Simulation summary

[HSE06 on r²SCAN geometries] amorphous 4:1:1 indium-gallium-zinc oxide, In atom (bonded to 5 O at 2.00 to 2.33 Å), quenched sample no. 6, free of defects (remark: such values missed their lab check, which had only other elements; a learned potential made the glass): quadrupole coupling C_Q of ¹¹⁵In = 280 MHz
[DFT (r2SCAN)] amorphous In-Zn oxide (In:Zn = 5:1), In atom (bonded to 5 O; 3.96 Å from the defect) at an O vacancy (charge 0; the missing O was bonded to 3 In and 1 Zn; nearest metals In at 2.1 Å, Zn at 2.1 Å, In at 2.1 Å, In at 2.4 Å and In at 3.8 Å) (remark: not checked against measurements; a learned potential made the glass; it may ionize in a larger cell; with the core hole its sign may differ): initial-state In 1s binding-energy shift (relative to its element's mean in the defect-free film) = -0.26 eV, initial-state In 1s binding-energy shift (relative to the same atom without the defect) = 0.12 eV
[ωB97M-V//ωB97X-D3(BJ)] the gas-phase abstraction Co(tmeda)Cl2 + NH2 → Co(CH3N(CH3)CH2CHN(CH3)CH3)Cl2 + NH3, tmeda: tetramethylethylenediamine (remark: this method missed its lab check on transition metals' reaction enthalpies; spin-contaminated): reaction enthalpy at 298 K = -51.0 kJ/mol, Gibbs energy of reaction at 100 °C and 1 bar = -56.7 kJ/mol, Gibbs energy of reaction at 200 °C and 1 bar = -57.9 kJ/mol, Gibbs energy of reaction at 300 °C and 1 bar = -59.0 kJ/mol, Gibbs energy of reaction at 400 °C and 1 bar = -60.1 kJ/mol
[r²SCAN-D4/SMD//B3LYP-D4 with 12 explicit outer waters] the aqueous equilibrium [Au(C2HO4)(H2O)] ⇌ [Au(C2O4)(H2O)]⁻ + H⁺, ligand, in any protonation state: oxalate (remark: the same calculation in ωB97M-V/SMD missed its lab check; the method's mean absolute error on like measurements is 2.6 log units): pKa at 25 °C = -0.7
[HSE06 ΔSCF on r²SCAN+rVV10 geometries] hydroxylated bixbyite Y2O3(111), with 3.1 bridging OH per nm², C atom (in C2H3O2; bonded to 2 O and C) of reacted acetic acid (split into C2H3O2 (on Y) and H (on O)), coverage 0.52 per nm² (remark: not checked against measurements; other products may be lower; less sure, as electrons probably drifted into a level that the hole pulls down): core-level C 1s binding-energy shift (relative to C bonded to 2 O and C in gaseous AcOH) = -2.40 eV
[DFT (r2SCAN)] amorphous InGaZnO4 of low density (5.24 g/cm³), Zn atom (neighbours O at 1.93 and 1.96 Å; H at 1.62 Å; nearest metal Ga at 2.65 Å; 1.59 Å from the defect) at an O vacancy with one H 2.4 Å away (charge -1; as H on metal; the missing O was bonded to 1 Ga and 2 Zn; the metals nearest to the vacant site are Zn at 1.5 Å, Ga at 1.6 Å, Zn at 1.6 Å, Zn at 3.5 Å and Ga at 3.6 Å) (remark: not checked against measurements; a learned potential made the glass; metals trap two of the electrons, and in HSE06 such forms are almost never as stable as charge +1; without the cell's charged background, about 0.2 eV higher per unit of positive charge; with the core hole its sign may differ): initial-state Zn 1s binding-energy shift (relative to its element's mean in the defect-free film) = 0.48 eV, initial-state Zn 1s binding-energy shift (relative to the same atom without the defect) = 0.56 eV
[DFT (r2SCAN)] Au on Ta's site in amorphous Ni50Ta50, mean over sites (remark: a learned potential made the glass): Bader charge of Au = -1.19 e, Bader volume of Au = 19.8 Å³, magnetic moment of Au = 0 μB, distance from Au to its nearest atom = 2.52 Å
[DFT (r2SCAN)] Au segregated at the Σ5 (310)[001] symmetric tilt grain boundary in bcc Mo, solute coverage of one atom per 0.78 nm² (remark: only its sign was checked against measurements): Rice-Wang change in the work of separation per solute atom (negative if embrittling) (solute at its most stable site on either fracture surface) = -1.54 eV, change in the work of separation per area (solute at its most stable site on either fracture surface) = -0.31 J/m²